First-principles data

| Compound | Space group | Theory | Result |
|---|---|---|---|
| LaRh2Pt3 | Cmmm | DFT (LDA) | density of states within about 0.2 eV of the Fermi level 0.696 states/eV per atom |
| Ru3CdSiGe | I4/mmm | DFT (LDA) | density of states within about 0.4 eV of the Fermi level 0.644 states/eV per atom |